Simulation summary

When orthorhombic PbSnS$_2$ (Amm2) (+1% biaxial strain in the (001) plane) is calculated with evGW@r2SCAN (remark: doubtful: the k-points may have missed a band edge, or a crossing of bands), the calculated smallest direct gap is 1.730 eV.
We ran HSE on tetragonal Ga$_2$CS (I$\bar{4}$2d) and found that its calculated smallest direct gap is 2.545 eV and its hole mass (harmonic mean over directions) is 0.348 m_e.